Computed values

GGA-PBEsol run on Y3ZrTi2N6 in C2/m finished: calculated energy gap = 0.0 eV
evGW0@r²SCAN run on AgLi₂LaP₂ in P-3m1, under uniaxial strain of +3% in the [0001] direction finished: calculated energy gap = 0.6 eV
r²SCAN run on ilmenite cadmium metastannate in R-3 finished: calculated energy gap = 1.7 eV [experimental value: band gap = 3.07 eV (ilmenite)]
HISS run on Ga2Al3P4As in Imm2, -1.2% biaxial strain in the (010) plane finished: calculated energy gap = 2.4 eV
HSEsol run on MgHg2Zn2Se5 in I-4m2 finished: calculated energy gap = 1.3 eV
HISS+SOC run on Ga₄S₄TeSe in Imm2 finished: calculated energy gap = 3.3 eV
DD-r²SCANH run on zinc silicon nitride in R3m, under +6.75% shear between [1-100] and [0001] finished: calculated energy gap = 2.3 eV
MS0 run on Heusler MnFe₂Si, under uniaxial strain of -1.5% in the [001] direction finished: calculated energy gap = 0.0 eV
DD-RSH-CAM run on monoclinic yttrium oxide, under uniaxial strain of +2.25% in the [100] direction finished: calculated energy gap = 7.1 eV [experimental value: unstrained Y2O3 (cubic, Ia-3): band gap = 5.6 eV]
r²SCAN+D3(BJ) run on MgSc2Te4 in R-3m finished: calculated energy gap = 1.2 eV
GGA-PBEsol run on SrCaCdAsSb in Cmc2₁, under uniaxial strain of -1% in the [100] direction finished: calculated energy gap = 0.5 eV
r²SCAN run on BaIn₂O₂ in I4₁/amd, lattice fixed to that of BaAu₂O₂ finished: calculated energy gap = 0.0 eV